Computed values

Compound & Space group & Method & Result \\
\hline
cobalt trifluoride & Pnma & UppASD on a fit to orders in HSE06 & antiferromagnetic ordering temperature T_N taken for the spin dynamics 529 K; frequency of the highest-energy spin-wave excitations at 300 K 13.1 THz; highest-energy magnon linewidth at 300 K 1.6 THz \\
CuNi2O3 & C2/m & UppASD on a fit to orders in HSE06 & antiferromagnetic ordering temperature T_N taken for the spin dynamics 571 K; frequency of the highest-energy spin-wave excitations at 300 K 39.6 THz; highest-energy magnon linewidth at 300 K 4.4 THz \\
BaOs$_{2}$O$_{6}$ & P$\bar{3}$1m & UppASD on a fit to orders in HSE06 & antiferromagnetic ordering temperature T_N taken for the spin dynamics 647 K; frequency of the highest-energy spin-wave excitations at 300 K 35.0 THz; highest-energy magnon linewidth at 300 K 2.5 THz \\
SrOs$_{2}$O$_{6}$ & R32 & UppASD on a fit to orders in HSE06 & antiferromagnetic ordering temperature T_N taken for the spin dynamics 1992 K; frequency of the highest-energy spin-wave excitations at 300 K 93.4 THz \\
calcite-type iron borate & R$\bar{3}$c & UppASD on a fit to orders in HSE06 & antiferromagnetic ordering temperature T_N taken for the spin dynamics 377 K; frequency of the highest-energy spin-wave excitations at 300 K 7.1 THz; highest-energy magnon linewidth at 300 K 1.9 THz \\